DD-RSH-CAM gives interstitial O in InAl3As4 (space group P-43m) (an ordered alloy) (remark: a lower state may be missing; this method missed its lab check) a trap level Et − Ev (0/2-) of 1.03 eV and a trap depth Ec − Et (0/2-) of 1.22 eV.
DFT-PBEsol gives perovskite SrZrO₃:Ce (1 Ce_Zr per 8 f.u.) (space group P-1, zero stress) (remark: not checked against measurements) a calculated bandgap energy of 2.6 eV.
LAK on r2SCAN geometries gives an In atom (neighbours O at 2.09, 2.10, 2.18, 2.26 and 2.27 Å; nearest metal Ga at 3.04 Å; 3.14 Å from the defect) at an O vacancy (charge +1; the missing O was bonded to 3 Ga; nearest metals Ga at 1.6 Å, Ga at 1.8 Å, Ga at 2.1 Å, In at 3.1 Å and Ga at 3.6 Å) in amorphous In-Ga-O with In:Ga = 1:2 (remark: a learned potential made the glass; it may ionize in a larger cell; this form is never the stable one in HSE06) a site-projected s spin magnetisation (PAW sphere) of 0.003 electrons, a spin-up minus spin-down p occupancy of the atom's PAW sphere of 0.001 electrons and a d-projected spin population within the atomic PAW sphere of 0.001 electrons.
PBEsol ΔSCF on r2SCAN+rVV10 geometries gives a C atom (bonded to 3 H and C; one of 6 alike) of intact adsorbed SiH2(NHtBu)2 on bare (0001)-oriented ruthenium surface (θ = 0.63 nm⁻²) (remark: its lab check passed, but had no case like this; at best metastable, as a reacted form is lower) a C 1s binding energy (referenced to the Fermi level, calibrated to one measured line) of 284.63 eV.
DFT-HSE06 predicts that a Ga vacancy near the interface of SiO2 on the polar faces of Al0.25Ga0.75N (3.2 Å into the Al0.25Ga0.75N from interface 1, the metal face, (0001), of Al0.25Ga0.75N against SiO2, at a site bonded to 4 N) (remark: one site in one model; not converged with the cell's size; this method missed its lab check) has a defect transition level (-2/-3) above EV of Al₀.₂₅Ga₀.₇₅N of 2.86 eV, an energy from the -2/-3 defect transition level up to the Al₀.₂₅Ga₀.₇₅N CBM of 0.86 eV, a (-2/-3) charge transition level above the a-SiO₂ VBM of 3.80 eV and an EC − Et (-2/-3, a-SiO₂) of 3.67 eV.
HSE06 on r2SCAN geometries predicts that an O atom (bonded to 2 In and 2 Ga; 3.59 Å from the defect) at interstitial H (charge -1; as H on metal; nearest metals Ga at 1.7 Å, Zn at 1.7 Å, Zn at 2.7 Å, Ga at 3.3 Å and Ga at 3.3 Å) in amorphous form of InGaZnO₄ (remark: such values missed their lab check; a learned potential made the glass; usually not the lowest form at this charge; includes a lasting rearrangement of the glass) has a ¹⁷O quadrupolar coupling constant C_Q of 2.71 MHz.
DFT-HSE06 predicts that a P–S defect pair (P_{Ge}–S_{Ge}) in germanium (Ge) (at the experimental lattice parameters, charge state +1, C_3v symmetry) has a mean P–Ge distance over 3 neighbors of the defect P atom in a 64-site cell with one k-point of 2.342 Å and a mean S–Ge distance over 3 neighbors of the defect S atom in a 64-site cell with one k-point of 2.375 Å.
B3LYP-D4/C-PCM predicts that the cleavage of the Si-N bond in SiF₃-NHSiH₃ (a Si3N4 model cluster) by aqueous F⁻ (2 additional explicit water molecules, 1 M etchant, associative mechanism) (remark: this method missed its lab check; ωB97M-V's Si-N barriers are far below those from measured etch rates) has a ΔG at 25 °C from the lower to the upper of the two points defining the ωB97M-V barrier of 50.5 kJ/mol.
DFT-PBEsol predicts that C diffusion along the Σ3 (112)[1-10] symmetric tilt grain boundary in fcc Cu (remark: the same calculation in r2SCAN missed its lab check) has an activation energy for diffusion along [1-10] (including any defect formation energy) of 0.59 eV, an activation energy for diffusion along [11-1] (including any defect formation energy) of 1.39 eV, an activation energy in the easiest direction minus the bulk value of -0.60 eV and an activation enthalpy of s·δ·Dgb relative to volume diffusion, lowest-energy direction of -1.22 eV.
PBEsol ΔSCF on r2SCAN+rVV10 geometries gives a surface Ga atom (bonded to 4 O; 0.7 Å below the adsorbate-free surface's top heavy atom) beside reacted AsH3 (split into AsH2 (on Ga) and H (on O)) on bare (010) face of beta-Ga₂O₃ (θ = 0.73 nm⁻²) (remark: its lab check passed, but had no case like this; the surface is metastable, as it has a lower form; other products may be lower) a Ga 2p3/2 core-level shift with respect to the substrate line of 0.90 eV.
r2SCAN ΔSCF on r2SCAN+rVV10 geometries predicts that a Cl atom (bonded to Hf of the surface; accepting an H bond from N, accepting an H bond from O) of reacted HCl (split into Cl (on Hf) and H (on O)) on aminated monoclinic HfO2(001), with 3.8 bridging NH2 and 3.8 bridging OH per nm² (coverage 0.95 per nm²) (remark: its lab check passed, but had no case like this; the surface is metastable, as it has a lower form; other products may be lower) has a BE(Cl 2p3/2) relative to E_vac of the surface prior to adsorption (single-line experimental calibration) of 202.26 eV.
optB88-vdW//rev-vdW-DF2 gives the SiH₂N(CH₃)₂–H bond-breaking step SiH₃N(CH₃)₂* → SiH₂N(CH₃)₂* + H* on Si-terminated Mo₃Si(110) with 3.0 CO nm⁻² preadsorbed (periodic surface cell of 1.35 square nanometres) (remark: the same calculation in rev-vdW-DF2 missed its lab check on clean surfaces' barriers) a transition-state energy relative to the adsorbed reactant of 0.13 eV, an ETS relative to the gas-phase reactant of -2.02 eV and a transition-state destabilisation relative to the clean surface, both energies referenced to the gas (positive = less stable) of -0.06 eV.
DFT-HSE06 gives In_P near the Al₂O₃/In-terminated InP(001) interface (1.1 Å into the InP from interface 2, the lower cation-terminated (001) face of InP against Al2O3, at a site bonded to 4 In, Fermi level at the VBM of InP, against tetragonal In and black P) (remark: one site in one model; includes a wider rearrangement of the stack; a hybrid's energy for a metal is a doubtful reference; not checked against measurements) a formation energy for a defect charge of +4 of -0.37 eV, a formation energy for a defect charge of +3 of -0.25 eV, a formation energy for a defect charge of +2 of -0.15 eV, a formation energy for a defect charge of +1 of 0.88 eV, a formation energy for a defect charge of 0 of 1.68 eV and a formation energy for a defect charge of -2 of 4.55 eV.
r2SCAN+rVV10 predicts that the etch step (*Ge)2(*SiCl)GeCl + Cl(g) → (*Ge)(*SiCl)GeCl2 + *Ge• (Cl• breaking the Ge-Ge back bond) on Cl-terminated Si₀.₅Ge₀.₅(100)-(2×1) with one Cl per dimer atom (at a site with one Ge that starts bonded to Cl at 2.16, Ge at 2.44, Ge at 2.45 and Si at 2.47 Å, whose 2.44 Å bond breaks, 1.22 nm² cell) (remark: one random arrangement of the alloy) has a change in the slab's outward dipole per simulation cell from the unreacted surface to the products before desorption of -0.04 e Å.
rev-vdW-DF2 predicts that the reaction Rh(Cp)* + H* → Rh* + CpH* on Rh(100) (remark: this method puts whole depositions too far uphill) has a reaction energy with each species adsorbed separately of 0.30 eV.
PBEsol on r2SCAN geometries predicts that Pt substituting for Mo in amorphous MoN (mean value over the sites sampled) (remark: not checked against measurements; a learned potential made the glass; only 1 site gave a value; sites were chosen for an easy hop of the host's atom) has a binding energy to a neighboring Mo vacancy (positive = attractive) of 1.02 eV and a ΔQ relative to Mo self-diffusion (ΔEm − Eb, vacancy mechanism, Eb > 0 for attraction) of -1.56 eV.
B3LYP-D4/C-PCM gives the third intermediate in the aqueous cleavage of the Ti-O bond of Ti(OSiH3)2(OH)-OSiH3 (a cluster model of a silicate of Ti) by H2O2 (keeping its O-O bond) (3 further explicit waters, etchant at 1 mol/L, a path on which the metal first binds the new group; at this point: with the bond whole and a new group other than water on the metal) a Ti–O_LG distance (LG: leaving group) of 1.871 Å.
RPBE//rev-vdW-DF2 predicts that the reaction Hf(N(CH3)2)2Cp(NH)* → Hf(HN(CH3)2)(N(CH3)2)CpN* on Hf/N-terminated HfN(100) (remark: this method puts whole depositions too far uphill) has a reaction energy with each species adsorbed separately of 0.97 eV.
DFT-HSE06 predicts that Pt on Ca's site in CaF2 (space group Fm-3m) (remark: this charge state isn't settled) has a Pt–F nearest-neighbour bond length for charge -1 of 2.10 Å, a displacement of Pt from the lattice site in charge state -1 of 1.13 Å, a Pt–F nearest-neighbour bond length for charge -2 of 2.01 Å, a displacement of Pt from the lattice site in charge state -2 of 1.26 Å, a Pt–Ca nearest-neighbour bond length for charge -4 of 2.74 Å and a displacement of Pt from the lattice site in charge state -4 of 1.31 Å.
r2SCAN+rVV10 gives one Ar atom on free-standing graphene with a divacancy (at the transition state for passing through) (remark: bonds of the sheet break open; the top is a crossing of two spin states, not a saddle; the spin crossing may be too high) a distance d from the membrane midplane of 0.18 Å, a distance to the centre of the defect measured parallel to the sheet of 0.05 Å, a Bader charge q on the Ar atom of 0.24 e, a nearest-neighbour Ar(guest)–C(sheet) separation of 2.01 Å, an in-plane dilation Δr of the opening, as the mean displacement of the closest atoms away from the guest of 0.27 Å and a maximum displacement of the membrane atoms of 0.99 Å.
ωB97M-V/SMD//B3LYP-D4 predicts that the Si–Si bond-breaking reaction of NH₄⁺/F⁻ with Si(SiH₃)₃-SiH₃, a cluster model for silicon, in water (3 extra explicit H2O, [preassociated etchant] = 1 M, direct route, no adduct) (remark: this method missed its lab check) has an electronic part (gas phase) of the Gibbs activation barrier at 25 °C of 36.0 kJ/mol, a solvation part of ΔG_act (continuum model, T = 25 °C) of 60.3 kJ/mol, a ΔZPE‡ at 25 °C of -15.5 kJ/mol, a thermal enthalpy term in the activation free energy at 25 °C of 3.9 kJ/mol and an entropic contribution (−TΔS‡) to the Gibbs free energy of activation at 25 °C of 46.5 kJ/mol.
r2SCAN+rVV10 predicts that an N atom (bonded to 2 C and Mo, and to Si of the surface) of intact adsorbed Mo(NtBu)2(NMe2)2 on amorphous SiO₂ surface at a coverage of 4.1 F atoms per nm² (θ = 0.69 nm⁻²) (remark: one small patch, and a learned potential made the glass; the surface is metastable, as it has a lower form) has a N–C bond length of 1.48 Å, a N–Mo bond length of 2.22 Å, a N–Si bond length to the surface of 1.93 Å and a height h above the top non-H atom of the adsorbate-free slab of 1.0 Å.
DFT-HSE06 predicts that antisite In on the P sublattice (In_{P}) in indium phosphide (InP) (charge +1, spin 3/2, about Td symmetry, nucleus: P with 4 In at 2.55 to 2.56 Å, 8.38 Å from the atom with the most spin, mean of 12 alike) (remark: the isotropic part lacks core polarization) has an isotropic hfcc a(³¹P) of 6.60 MHz and an axial hyperfine parameter b of phosphorus-31 (with A∥ = a + 2b) of 1.70 MHz.
PBEsol on rescaled r2SCAN geometries gives (10-10) cleavage through a layer of substitutional B on Ga sites in gallium nitride (GaN) (space group No. 186) (wurtzite, 1.51 B atoms/nm² (1 per 4 primitive surface cells), charge-neutral supercell, cleaved across an interlayer spacing of 1.84 Å, both faces terminated by Ga and N) (remark: not checked against measurements) a change in rigid work of separation per B atom relative to the pure crystal of 0.33 eV, an ideal cleavage strength (rigid separation, estimated at the opening where the r2SCAN stress peaks) of 37.1 GPa and a peak traction change Δσ_max/σ_max,0 relative to the pure crystal (estimated at the r²SCAN peak opening) of 3.0 %.
rev-vdW-DF2 gives solid Y(C15H26NSi)(C4H14NSi2)2 (C15H26NSi has SMILES Cc1c(C)c(C)[c-]([Si](C)(C)N2CCCC2)c1C, C4H14NSi2 has SMILES C[SiH](C)[N-][SiH](C)C) (molecular solid, P21/c, 4 f.u. per primitive cell) an Y-N bond length (avg.) of 2.386 Å, an Y-C bond length (avg.) of 2.680 Å, a min. intermol. C-H dist. of 2.70 Å, a closest approach of hydrogen atoms in different molecules of 2.19 Å and a min. intermol. Si-H dist. of 3.33 Å.
r2SCAN on HSE06 geometries predicts that N on B's site next to O on N's site in h-BN (space group P63/mmc) (at the measured lattice, charge 0, spin 1/2, about Cs symmetry, nucleus: N with 1 N at 1.39 Å and 2 B at 1.44 to 1.48 Å, 1.39 Å from the atom with the most spin, mean of 2 alike) has a ¹⁴N NQCC of 3.68 MHz and an integrated spin magnetization in the atom's Voronoi volume of 0.056 electrons.
HSE06 at r2SCAN's lattice predicts that an Al–N defect pair (Al_{Zn}–N_{Se}) in zinc selenide (ZnSe) (charge 0, C3v symmetry, local vibrational mode: the highest of 4, shared by the defect's Al and N) has a harmonic mode frequency ω (64-site supercell, Brillouin zone sampled at one point) of 698 cm-1.
PBE0-D3(BJ)//ωB97X-D3(BJ) gives the product complex of the gas-phase protolysis Ti(N(CH3)2)4 + CH3CH(CH3)OH → Ti(CH3CH(CH3)O)(N(CH3)2)3 + HN(CH3)2 (singlet) (remark: not checked against measurements) an enthalpy relative to the separated reactants at 298 K of -99.1 kJ/mol.
transition-state theory with Eckart tunneling on r2SCAN-D4//ωB97X-D3(BJ) predicts that the metathesis reaction MoO₂I₂ + TiCl₄ → MoO₂ClI + TiCl₃I in the gas phase (remark: not checked against measurements) has a log₁₀ of the second-order rate constant (cm³ molecule⁻¹ s⁻¹) in the infinite-pressure limit at 100 °C of -20.4, a log₁₀ of the second-order rate constant (cm³ molecule⁻¹ s⁻¹) in the infinite-pressure limit at 200 °C of -19.4, a log₁₀ of the second-order rate constant (cm³ molecule⁻¹ s⁻¹) in the infinite-pressure limit at 300 °C of -18.7 and a log₁₀ of the second-order rate constant (cm³ molecule⁻¹ s⁻¹) in the infinite-pressure limit at 400 °C of -18.2.
r2SCAN+rVV10 gives a substrate-free TiO₂ film (tetragonal rutile, P42/mnm) with (110) orientation and 6 layers of cations (2×1 cell, bare, 1 La_Ti + 1 H_i per 38 Å² cell, dopants in the second cation layer) (remark: this method missed its lab check) an E_seg vs. slab center (negative favors segregation) of -0.816 eV per La.
DFT-r2SCAN gives vanadium substituting for Nb in niobium disilicide (NbSi₂) (space group No. 180) (rich limits from the elemental reference phases or the onset of spontaneous vacancy formation, neglecting secondary compound phases) (remark: not checked against measurements) a dissolution energy of V from bulk V (Nb-rich) of 0.51 eV and a dissolution energy of V from bulk V (Si-rich) of -1.09 eV.
DFT-PBEsol gives Hf₀.₅Zr₀.₅O₂ + 6.25 at.% Er (cation basis), orthorhombic Pbca, antipolar, with 1.56% of O sites empty to balance the dopant charge (εxx = εyy = -2% referred to the polar phase's (111) plane, this phase's own lowest-energy orientation, one SQS realization, Hf₁₅Zr₁₅Er₂O₆₃) (remark: not checked against measurements) a shortest lattice parameter of the pseudocubic cell of 4.987 Å, an intermediate pseudocubic lattice parameter of 5.052 Å and a largest pseudocubic lattice parameter of 5.206 Å.